Computed values

When HfCp2Cl2 adsorbed on amorphous SiO2 with 4.1 Si-CH3 per nm² (molecular adsorbate, areal density 0.69 nm⁻²) is calculated with HSE06-D3//r2SCAN+rVV10 (remark: not checked against measurements; one small patch, and a learned potential made the glass), the adsorption energy (negative if bound) is -0.84 eV.
When cyclo[CH(SiCl3)CHCHCHCH] adsorbed on Si-terminated TiSi(210) (axes b < c < a) is calculated with rev-vdW-DF2 (remark: this method missed its lab check), the adsorption energy E_ads (negative = bound) is -1.02 eV and the formation energy relative to HCl(g), SiH4(g), CH4(g) and H2(g) is 2.42 eV.